Computed values

WTa3Se4Te4 (P3m1) by r²SCAN+rVV10 -> mean density of states in a window of roughly ±0.4 eV centred on EF 0.576 states/eV per atom
AsNaO4Zn (No. 82) by PET-OMat-S+D3(BJ) (machine-learned potential) -> lowest ω_opt(Γ) (< 0 if imaginary) 141.8 1/cm, κl,avg (300 K) 4.145 W/m-K, lattice contribution to the thermal conductivity normal to the c axis at room temperature 4.368 W/m-K, c-axis lattice thermal conductivity at room temperature 3.699 W/m-K, average lattice thermal conductivity of the isotopically pure crystal at room temperature 4.161 W/m-K
Bi2S2Se (No. 71) by r2SCAN meta-GGA -> electron effective mass m* 0.18 m_0
CdGa2O4 (No. 111) by DFT (PBEsol) -> K0 96 GPa
Se2Sr3Te (No. 164) by GLLB-SC -> computed energy gap 3.7 eV
CdPbSn2Te4 (No. 10), -2.4% uniaxial deformation along [001] by r2SCAN meta-GGA -> lowest ω_opt(Γ) (< 0 if imaginary) 13.93 1/cm
Mg3TaNb2Pt6 (Cmmm) by r2SCAN meta-GGA -> ΔHf -0.8 eV per atom
ordered K0.5Rb0.5GaTe2 (No. 97) by SevenNet-0 (machine-learned potential) -> ΔHf -0.7 eV per atom
Sc4Ga3N7 (R3m), on the lattice of Sc4In3N7 by r2SCAN meta-GGA -> lowest ω_opt(Γ) (< 0 if imaginary) -234.0 1/cm, mean high-frequency relative permittivity 9.338, orientationally averaged refractive index in the long-wavelength limit 3.056
chalcopyrite-type P2SnZn by r2SCAN meta-GGA -> a-axis length 5.650 Å, unit-cell edge length c 11.33 Å, crystallographic density Dx 4.519 g/cm³, average nearest-neighbor distance 2.415 Å; vs observed: a = 5.65, c = 11.3 Å (chalcopyrite, 298 K), density = 4.53 g/cm³ (chalcopyrite, from lattice constants)
Mg2AuGa3 (Pmm2) by PET-OMat-S (machine-learned potential) (remark: doubtful: it relaxed to a cell whose proportions differ from the given one's by over 8%) -> ΔHf -0.2 eV per atom
SrZnNCl (Cm) by DFT (PBEsol) -> mean atomic volume 17 Å³/atom
powellite (CaMoO4) by DFT (PBEsol) (remark: doubtful) -> hole effective mass (harmonic mean over directions) 2.087 m_0
TiPS (P4/nmm) by SG4 -> ΔHf -1.1 eV per atom
Au3Zr2 (No. 129) by MACE-MPA-0 (machine-learned potential) (remark: without LO-TO splitting) -> highest optical phonon frequency at Γ 187 1/cm
Al3C2NTi6 (No. 8), biaxial ε∥ = +1.2%, (010) plane by DFT (PBEsol) -> mean density of states in a window of roughly ±0.4 eV centred on EF 0.454 states/eV per atom, energy relative to the unstrained structure 3.994 meV per atom, ⟨σ∥⟩ (tension positive) 3.861 GPa
As3GaIn3N (No. 156) by DFT (PBEsol) -> ΔHf 0.0 eV per atom
GeMgO4Zn (No. 74) by WC -> electron effective mass m* 0.26 m_0
BaSSe2 (No. 113), -2% uniaxial deformation along [100] by PET-OMat-S (machine-learned potential) -> lowest ω_opt(Γ) (< 0 if imaginary) 52.96 1/cm
Mg2AuAl3 (R-3m) by DFT (PBEsol) (remark: without LO-TO splitting) -> highest optical phonon frequency at Γ 431 1/cm
MgMn2O7Zn4 (No. 160) by MACE-MPA-0 (machine-learned potential) (remark: not the ground state; without LO-TO splitting) -> highest optical phonon frequency at Γ 517 1/cm
S5Se3Sn3V (No. 6) by r²SCAN+rVV10 -> mean atomic volume 23 Å³/atom
RhGeO4 (Cmmm), +2% uniaxial strain along [010] by HSE06 hybrid DFT -> computed energy gap 0.0 eV
InPt4Y (No. 216) by DFT-LDA -> mean atomic volume 18 Å³/atom